Simulation summary

amorphous SiO2 with 4.1 OH per nm², reaction [C4H7O2]* + Hf(NMe2)4 → NMe2* + [C4H7O2]Hf(NMe2)3 (Hf(NMe2)4 = tetrakis(dimethylamido)hafnium) at a full inhibitor layer of butanoic acid (bound by nPrCOOH + OH* → C4H7O2* + H2O; 3.4 per nm²), less one molecule per cell,, 1.45 nm² cell by ωB97M-V//r2SCAN+rVV10 (remark: not checked against measurements; one patch of a glass that a learned potential made; the by-product is still bonded; the slab has a lower form) → energy change on going from the separated reactants to an intermediate that retains the by-product -0.69 eV
reaction Ru(CH3)Cp(CO)* → Ru(CH3)(Cp)* + CO* on Ru(0001) by rev-vdW-DF2 (remark: this method puts whole depositions too far uphill) → reaction energy at infinite separation of the adsorbed species -0.35 eV
H2* + F* → HF* + H* on Mo(110) (7.1 F/nm² precoverage), A = 1.12 nm² by optB88-vdW//rev-vdW-DF2 (remark: not checked against measurements; the layer rearranges into a higher form than its reference, and a lower one may exist; an adsorbed state may be short-lived) → reaction energy at infinite separation of the adsorbed species 0.38 eV
RhCl(PF3)2* → Rh(PF3)2* + Cl* on Rh(111) by r2SCAN+rVV10//rev-vdW-DF2 (remark: this method puts whole depositions too far uphill; the slab's lower magnetic state isn't used) → reaction energy at infinite separation of the adsorbed species 0.01 eV